Calculated properties

With DFT-PBEsol, we obtain for CdSnS3 [R32] ([0001]–[11-20] shear strain: +4.5%) (remark: doubtful: the k-mesh, or the interpolation on it, may be too coarse) a density of states within about 0.2 eV of the Fermi level of 0.015 states/eV per atom. With DFT-PBEsol, we obtain for Sr2ZrRuO6 [I4/m] a density of states within about 0.2 eV of the Fermi level of 0.271 states/eV per atom, a spin polarisation near the Fermi level of -96.14 % and a largest spin moment on one atom of 1.079 μB. With BLYP, we obtain for SrMn2As2 [P-3m1] ((0001) plane strained biaxially by -0.8%) (remark: doubtful) a density of states within about 0.2 eV of the Fermi level of 0.191 states/eV per atom. Calculations on Mn2Ni4InSb [R-3m] ((0001) plane strained biaxially by -0.5%) with DFT-PBE yield a density of states within about 0.2 eV of the Fermi level of 0.642 states/eV per atom, a spin polarisation near the Fermi level of -28.19 %, a largest spin moment on one atom of 3.594 μB, an energy relative to the unstrained cell of 0.606 meV/atom and a mean in-plane stress, positive in tension of -1.337 GPa. With DFT-r2SCAN, we obtain for TiMoN [I-4m2] a density of states within about 0.2 eV of the Fermi level of 0.469 states/eV per atom. With DFT-r2SCAN, we obtain for GeSiCSn [R3m] a density of states within about 0.2 eV of the Fermi level of 0.024 states/eV per atom. With optB88-vdW, we obtain for Li2AuSn [F-43m] (at a pressure of 6 GPa) a density of states within about 0.2 eV of the Fermi level of 0.242 states/eV per atom and a mean Fermi velocity of 10.86 10⁵ m/s. Calculations on ThPd [Pnma] ((001) plane strained biaxially by +1.5%) with r2SCAN+D3(BJ)+SOC yield a density of states within about 0.2 eV of the Fermi level of 0.782 states/eV per atom. Calculations on AuTlTe2 [I-4m2] (fixed AgTlTe2 cell) with DFT-PBEsol (remark: doubtful) yield a density of states within about 0.2 eV of the Fermi level of 0.413 states/eV per atom. With DFT-PBE, we obtain for Ba2RuSnO6 [P4/mmm] ((001) plane strained biaxially by +1%) (remark: doubtful: the run may have ended in a false, metastable or unconverged electronic or spin state) a density of states within about 0.2 eV of the Fermi level of 0.485 states/eV per atom and a largest spin moment on one atom of 0.000 μB. Calculations on Cd2AsI [R-3m] ((10-10) plane strained biaxially by -2%) with DFT-PBEsol yield a density of states within about 0.2 eV of the Fermi level of 0.233 states/eV per atom, a mean Fermi velocity of 6.256 10⁵ m/s, an energy relative to the unstrained cell of 5.337 meV/atom and a mean in-plane stress, positive in tension of -1.545 GPa. Calculations on V2GaN [P63/mmc] (-1% uniaxial strain along [0001]) with DFT-PBE yield a density of states within about 0.2 eV of the Fermi level of 0.763 states/eV per atom, an energy relative to the unstrained cell of 0.685 meV/atom and a uniaxial stress, positive in tension of -1.980 GPa.